When the cesium rubidium tungsten oxide CsRbW₄O₁₂ [F4̄3m] is calculated with PET-MAD-S 1.6 (machine-learned potential), the mean atomic volume is 15.2 A^3/atom.

When a Sb_Se center (site 4 of 5) in W₃MoS₃Se₅ [P3m1] (1/15 substitution) is calculated with DFT-PBE, the theoretical widest gap in the density of states around EF is 0.491 eV and the theoretical E_gap (HOMO-LUMO) is 0.000 eV.

When an ordered Sn₀.₅Si₀.₅O₂(010) slab [Cmmm] (t_film = 9.7 Å) is calculated with DFT (r2SCAN), the electron affinity χ is 5.29 eV.

When Cs₂LiSbI₄Br₂ [Pm] is calculated with r²SCAN+D3(BJ), the theoretical E_gap is 0.62 eV.

We ran DFT (r2SCAN) on the (11-20) surface of AlBAs2 [R3m] (9.3 Å film) and found that its electron affinity χ is 4.47 eV.

We ran PET-OMat-S (machine-learned potential) on an ordered Hf₀.₅Zr₀.₅N(001) slab [I4₁/amd] (t_film = 4.6 Å) and found that its surface formation energy is 1.24 J/m2.

We ran r²SCAN+D3(BJ)-ATM on a tetragonal MgH₂(100) slab (t_film = 20.1 Å) and found that its theoretical E_gap is 3.89 eV.

When a 2D form of 1T-SnSe₂ (thickness 1 layer) is calculated with DFT (LDA), the electron effective mass m* is 0.31 m₀.